We ran r²SCAN+rVV10 on CuIn4 (Im-3m) and found that its density is 7.32 g/cm³, its energy above competing phases is 89 meV/atom, its cohesive energy is 2.90 eV/atom and its states at Fermi level is 0.40 per eV per atom.

As measured, Cu2HgSiTe4 (I-42m) has a density of 6.5416 g/cm³ (tetragonal, calculated from X-ray cell). When stannite Cu2HgSiTe4 (I-42m) is calculated with r²SCAN+rVV10, the density is 6.53 g/cm³, the energy above competing phases is 0 meV/atom and the cohesive energy is 3.11 eV/atom.

We ran r²SCAN+rVV10 on GaAlN2 (Pna21) (temperature: 300) and found that its lattice thermal conductivity in its best direction at 300 K by the Boltzmann equation in r2SCAN is 114.98 W/(m K), its mean lattice thermal conductivity with one isotope of each element at 300 K by the Boltzmann equation in r2SCAN is 118.03 W/(m K), its share of the heat-carrying phonons' scattering that is by four-phonon collisions at 300 K by the Boltzmann equation in r2SCAN is 2.0 %, its free path beyond which half of the heat is carried at 300 K by the Boltzmann equation in r2SCAN is 890.4 nm, its lattice thermal conductivity along a at 300 K by the Boltzmann equation in r2SCAN is 110.28 W/(m K) and its lattice thermal conductivity along b at 300 K by the Boltzmann equation in r2SCAN is 114.54 W/(m K).

We ran AMSET without the carriers' screening of phonons (r²SCAN's bands fitted to HSE06's, with spin-orbit coupling) on Cd3BeS4 (Pmn21) (temperature: 900, bands: hse06, carriers: holes, doping: 19) and found that its mobility of holes at 900 K by AMSET is 3 cm²/(V s), its mobility of holes at 900 K by AMSET along the second-best axis is 3 cm²/(V s), its share of polar phonons in the pure crystal's scattering of holes at 900 K is 95 %, its rate at which polar phonons scatter holes in the pure crystal at 900 K is 415.7 per ps, its mobility with 10¹⁹ holes per cm³ at 900 K by AMSET is 3 cm²/(V s) and its conductivity with 10¹⁹ holes per cm³ at 900 K by AMSET is 5 S/cm.

When BaIn (Cmcm) is calculated with r²SCAN+rVV10, the spin polarisation of the current, negative for the minority spin is 0.00 %, the root-mean-square Fermi velocity is 4.46 10⁵ m/s, the lowest plasma frequency of any direction is 1.89 eV, the resistivity times mean free path is 61.0 10⁻¹⁶ Ω m², the resistivity times mean free path, along the best axis is 57.1 10⁻¹⁶ Ω m² and the resistivity times mean free path, along the worst axis is 68.2 10⁻¹⁶ Ω m².

We ran r²SCAN+rVV10 on RuAuBe2 (Fm-3m) and found that its volume is 11 Å³ per atom.

In experiments on BaGa2As2 (phase not stated), the density is 5.53 g/cm³ (200 K, calculated from X-ray cell). When BaGa2As2 (P21/c) is calculated with r²SCAN+rVV10, the density is 5.56 g/cm³, the energy above competing phases is -31 meV/atom and the cohesive energy is 3.69 eV/atom.

When MgHgSe2 (I-42d) is calculated with HSEsol, the energy of formation is -0.9 eV per atom.